Crystal	Case	Theory	Remark	C_Q(¹⁷O) [MHz]	Asymmetry ηQ of the quadrupole coupling tensor
amorphous InGaZnO4 (cooled at 270 K/ps)	O atom (neighbours Ga at 1.87 Å (which has 4 O), Zn at 2.04 Å (3 O), Zn at 2.06 Å (4 O), In at 2.18 Å (6 O); 2.69 Å from the defect) at interstitial H (charge -1; as H on metal; nearest metals Zn at 1.6 Å, Zn at 2.0 Å, In at 2.7 Å, Ga at 2.8 Å and Zn at 3.1 Å)	HSE06 on r2SCAN geometries	such values missed their lab check; a learned potential made the glass; usually not the lowest form at this charge; includes a lasting rearrangement of the glass	3.63	0.48